With r2SCAN, we obtain for ZnGeAsP in I212121 a modulus of rigidity (G) of 49 GPa and an elastic modulus (E) of 122 GPa.

Calculations on NbNiAs2 in Pnma with r2SCAN+rVV10 yield a modulus of rigidity (G) of 87 GPa and an elastic modulus (E) of 222 GPa.